Calculated properties

Q: What does r2SCAN meta-GGA give for InTa3Bi5 (space group P6/mmm)?
A: The mean atomic volume is 29.3 Å3/atom.

Q: What does DFT (PBEsol) give for SbNO (space group I2_12_12_1, No. 24) (remark: doubtful: two programs disagree under PBEsol)?
A: The hole effective mass (harmonic mean over directions) is 2.808 m_e.

Task: estimate the r2SCAN meta-GGA result for MoCo2Ni (space group I-4m2, No. 119).
Answer: calculated density 9.666 g cm⁻³, average distance from each atom to its closest neighbor 2.542 Å, cell parameter a 3.595 Å, c-axis lattice parameter 7.245 Å and mean distance between the molybdenum site and the 12 closest atoms 2.548 Å

Q: What does RPA@r2SCAN give for tungsten dinitride (space group R-3m, No. 166)?
A: The formation energy per atom is 0.44 eV/atom.

Q: What does DFT-LDA give for Hf2FeCo (space group P4/mmm, No. 123)?
A: The net magnetic moment μ is 0.09 μB per atom.

Task: estimate the HSE03 result for La2Rh4FeSb3 (space group P-4m2).
Answer: net magnetic moment μ 0.28 μB per atom

Q: What does LAK give for Hf4Rh4Sb3As (space group P-43m)?
A: The hole effective mass (harmonic mean over directions) is 0.309 m_e.

Q: What does HSE06 hybrid DFT give for MgLi2SiTe4 (space group I-42m) (remark: doubtful)?
A: The hole effective mass (harmonic mean over directions) is 0.490 m_e.